| Compound | Symmetry | Theory | Result |
|---|---|---|---|
| La8PtGa2 | C2/m | DFT (r2SCAN) | Vzz at the Pt nucleus -8.60 ×10²¹ V/m²; asymmetry parameter of the electric field gradient at Pt 0.85 |
| Ag2AuSiSe4 | I-42m | r2SCAN+rVV10 | Vzz at the Au nucleus 11.5 ×10²¹ V/m²; asymmetry parameter of the electric field gradient at Au 0.00; magnitude of e²qQ/h at the Au site 153 MHz; highest zero-field quadrupole resonance frequency of the Au nuclei 76.4 MHz |
| YAuOSe | P4/nmm | DFT (r2SCAN) | Vzz at the Au nucleus 4.42 ×10²¹ V/m²; asymmetry parameter of the electric field gradient at Au 0.00; magnitude of e²qQ/h at the Au site 58.4 MHz; highest zero-field quadrupole resonance frequency of the Au nuclei 29.2 MHz |
| CuAuTe4 | P2/c | r2SCAN+rVV10 | Vzz at the Au nucleus 21.1 ×10²¹ V/m²; asymmetry parameter of the electric field gradient at Au 0.28 |